DFT results

* F-43m ZnTe host with antimony incorporated at 3.12% of the tellurium lattice positions (5.6×10²⁰ cm⁻³), periodic impurity array (q = 0), undoped r2SCAN+rVV10 latt. params., w/o SOC: LAK on r²SCAN geometries (remark: the same calculation in HSE06 missed its lab check) theoretical band gap change of the undoped host at the same hole concentration in a jellium background 0.003 eV, absorption-edge blueshift for the pristine host with as many holes and a uniform compensating background 0.293 eV, m*_h,opt of the undoped host at matched carrier density with jellium compensation 0.530 mₑ, unscreened plasma energy of the undoped host at the same hole concentration with a jellium background 1.20 eV
* heavily Nb-doped In₂O₃ (Ia-3) with 3.12% substitution on the In sublattice (9.5×10²⁰ cm⁻³), charge-neutral periodic doping, site bonded to 6 oxygen atoms, cell fixed to the undoped r2SCAN lattice, dopant site symmetry 2, no spin-orbit interaction: HSE06 on r²SCAN geometries (remark: this method missed its lab check; another form is close in energy, and other methods may prefer it) theoretical bandgap shift of the undoped host with the same number of added electrons and a uniform compensating background -0.215 eV, optical bandgap increase of the undoped host with as many excess electrons in a homogeneous neutralizing background 1.595 eV, m*_opt (undoped host + jellium, same electron concentration) 0.426 mₑ, unscreened ħω_p (undoped host, same electron count, jellium background) 2.48 eV
* cadmium-doped GaAlAs₂ (P-4m2) containing 3.4×10²⁰ cm⁻³ of substitutional Cd_Ga (3.12% of that sublattice), long-range-ordered alloy, regularly spaced neutral dopants, constrained to the pristine r2SCAN cell, no SO coupling: r2SCAN (remark: the same calculation in HSE06 missed its lab check) theoretical band gap change of the undoped host at the same hole concentration in a jellium background 0.007 eV, absorption-edge blueshift for the pristine host with as many holes and a uniform compensating background 0.173 eV, m*_h,opt of the undoped host at matched carrier density with jellium compensation 0.469 mₑ, unscreened plasma energy of the undoped host at the same hole concentration with a jellium background 1.00 eV
* 2H-WSe2 (P63/mmc) with Br on 2.08% of the Se sites (6.7×10²⁰ cm⁻³), bulk layered crystal, periodic array of neutral dopants, at the undoped r2SCAN+rVV10 lattice, no spin-orbit coupling: r²SCAN on r²SCAN+rVV10 geometries (remark: the same calculation in HSE06 missed its lab check) theoretical bandgap shift of the undoped host with the same number of added electrons and a uniform compensating background -0.003 eV